First-principles data

formula; case; method; remark; result
an isolated pair of neutral Hf and W atoms; lowest electronic state found, head-on collision, by centre-of-mass energy; scalar-relativistic ωB97M-V; not checked against measurements; "apsis of the collision at 300 eV 0.970 Å; apsis of the collision at 1000 eV 0.751 Å; apsis of the collision at 3000 eV 0.573 Å"
reaction Ni(dmap)2* → Ni(dmap)* + dmap* on Ni(111); dmap: 1-dimethylamino-2-propoxide; rev-vdW-DF2; DFT didn't follow the whole path; "d(Ni–N) at the transition state for the bond being cleaved 2.22 Å; magnitude of the imaginary frequency at the transition state in the rigid-slab approximation 155 1/cm; net Bader charge of the adsorbate at the transition state -0.36 e; ZPE(TS) − ZPE(reactant state) -0.02 eV"
non-crystalline Al2O3 carrying 7.2 OH per nm² of surface; "Cl atom (bonded to Si; Cl-Si 2.06 Å; one of 2 alike) of intact adsorbed SiCl4, areal coverage of 0.90 per square nanometer"; r2SCAN on r2SCAN+rVV10 geometries; "one small patch, and a learned potential made the glass; the surface is metastable, as it has a lower form; a bond of the surface opens"; "Cl Bader charge (ground state) -0.73 e; final-state partial charge on Cl from Bader analysis, including the charge of the core hole 0.02 e; increase in the adsorbate's Bader electron population with the core hole (an overestimate of the charge transfer) 0.09; CLS_max − CLS_min for Cl 2p3/2 over like atoms (initial state) 0.17 eV"
amorphous SiO2 surface carrying 4.1 × 10¹⁴ OH/cm²; "band of the Si-O stretch of OH bonded to Si (mixed with the bend of OH bonded to Si; the higher in wavenumber of 2 such; one mode per cell) at the reacting site before the step O-SiHCl2* + H2O → O-SiHCl(OH)* + HCl (earlier: SiHCl3 binds at O-H and loses Cl as HCl), supercell cross-section 1.5 nm²"; r2SCAN+rVV10; "not checked against measurements; one small patch, and a learned potential made the glass"; integrated IR absorption intensity per cell, polarised along the surface normal 120 km/mol